First-principles data

Compound, Symmetry, Functional, Remark, Formation energy [eV per atom]
AsS3Sb3, R3m, rSCAN, doubtful: it includes the strain energy of another functional's geometry, -0.13
F2FeS2V, Pmm2, rev-vdW-DF2, -, -1.41